Calculated properties

| formula | system | functional | remark | infrared intensity I⊥ (per cell, field perpendicular to the surface plane) [km/mol] |
|---|---|---|---|---|
| SiO2(101) (α-cristobalite, 4.9 single silanols/nm²) | band of the O-H stretch of OH bonded to Si (one mode per cell) at the reacting site after the step O-MoOCl3* + H2S → O-MoOCl2(SH)* + HCl (earlier: MoOCl4 binds at O-H and loses Cl as HCl), computational cell 1.6 nm² in area | rev-vdW-DF2 | not checked against measurements; the product may have lower forms | 30 |